Formula & Case & Functional & Remark & log10(k$_f$/s⁻¹) at 200 °C, per site at unit coverages & log10(k$_f$/s⁻¹) at 300 °C, per site at unit coverages & log10(k$_f$/s⁻¹) at 400 °C, per site at unit coverages \\
\hline
reaction Ru(dmbd)(CO)3* + O* → Ru(CH3C(CH)C(CH2)CH3)(CO)3* + OH* on Ru(0001) precovered with 5.0 O per nm² & 1.59 nm² cell, dmbd: 2,3-dimethylbutadiene & harmonic transition-state theory on RPBE//rev-vdW-DF2 & may be too fast, as any rise to the separated fragments isn't counted & -0.8 & 1.7 & 3.5 \\